First-principles data

- Cs2AuCuTeSe (space group Cm), 1 + 1 superlattice: SOGGA harmonic mean of the directional hole effective masses 0.489 m0
- Ca2Mg4Se3S3 (space group P2/m), 1 + 1 superlattice: SCAN harmonic mean of the directional hole effective masses 0.484 m0
- trigonal Na2Cu2BrClI2 (space group P3m1), (2,2) superlattice: HSE06 harmonic mean of the directional hole effective masses 0.702 m0
- monoclinic strontium yttrium selenide (SrY2Se4) (space group P2/m): MS2 harmonic mean of the directional hole effective masses 0.585 m0
- chalcopyrite MgGeAs2: HSE06 harmonic mean of the directional hole effective masses 0.204 m0
- tetragonal lanthanum yttrium aluminum oxide (LaYAl2O6) (space group P4/mmm), (1,1) superlattice: HSE06 (remark: doubtful) harmonic mean of the directional hole effective masses 0.810 m0
- cubic rhodium bismuth sulfide (RhBiS) (space group P213): PBEsol harmonic mean of the directional hole effective masses 0.370 m0
- Cs2PdBiSb (space group C2/m), 2 + 2 superlattice: SG4 harmonic mean of the directional hole effective masses 0.954 m0
- CaBiSbO4 (space group C2/m), 2 + 2 superlattice: AM05 (remark: doubtful) harmonic mean of the directional hole effective masses 3.031 m0
- Ba2CPNIBr (space group Cm), 1 + 1 superlattice: LDA harmonic mean of the directional hole effective masses 1.875 m0
- monoclinic calcium magnesium tantalum nitride (CaMgTaN3) (space group C2): MS-B86bl harmonic mean of the directional hole effective masses 0.553 m0
- hexagonal BaHOBr (space group P63mc): optPBE-vdW (remark: doubtful) harmonic mean of the directional hole effective masses 1.934 m0